Calculated properties

- CsBiHgSe3 (Cmcm): G0W0 from r2SCAN (with r2SCAN's spin-orbit coupling added) calculated smallest direct gap from G0W0 with spin-orbit coupling 1.67 eV, calculated energy difference between the lowest direct and fundamental quasiparticle gaps (G₀W₀ including spin–orbit coupling) 0.33 eV
- Ag2BeSnTe4 (I-4): G0W0 from r2SCAN (with r2SCAN's spin-orbit coupling added) calculated smallest direct gap from G0W0 with spin-orbit coupling 1.07 eV, calculated energy difference between the lowest direct and fundamental quasiparticle gaps (G₀W₀ including spin–orbit coupling) 0.04 eV
- LuAlO3 (Pnma): G0W0 from r2SCAN (with r2SCAN's spin-orbit coupling added) calculated smallest direct gap from G0W0 with spin-orbit coupling 8.66 eV, calculated energy difference between the lowest direct and fundamental quasiparticle gaps (G₀W₀ including spin–orbit coupling) 0.00 eV
- Ga2Se5 (C2/m): G0W0 from r2SCAN (with r2SCAN's spin-orbit coupling added) calculated smallest direct gap from G0W0 with spin-orbit coupling 2.18 eV, calculated energy difference between the lowest direct and fundamental quasiparticle gaps (G₀W₀ including spin–orbit coupling) 0.38 eV
- 6H-Ba3ZnSb2O9: G0W0 from r2SCAN (with r2SCAN's spin-orbit coupling added) calculated smallest direct gap from G0W0 with spin-orbit coupling 4.63 eV, calculated energy difference between the lowest direct and fundamental quasiparticle gaps (G₀W₀ including spin–orbit coupling) 0.00 eV
- ScInO3 (R-3): G0W0 from r2SCAN (with r2SCAN's spin-orbit coupling added) calculated smallest direct gap from G0W0 with spin-orbit coupling 5.55 eV, calculated energy difference between the lowest direct and fundamental quasiparticle gaps (G₀W₀ including spin–orbit coupling) 0.20 eV
- Mg2ZnSeS2 (Cmc2_1): G0W0 from r2SCAN (with r2SCAN's spin-orbit coupling added) calculated smallest direct gap from G0W0 with spin-orbit coupling 4.50 eV, calculated energy difference between the lowest direct and fundamental quasiparticle gaps (G₀W₀ including spin–orbit coupling) 0.00 eV
- lead-tin yellow type I (Pb2SnO4) (P4_2/mbc): G0W0 from r2SCAN (with r2SCAN's spin-orbit coupling added) calculated smallest direct gap from G0W0 with spin-orbit coupling 3.74 eV, calculated energy difference between the lowest direct and fundamental quasiparticle gaps (G₀W₀ including spin–orbit coupling) 0.07 eV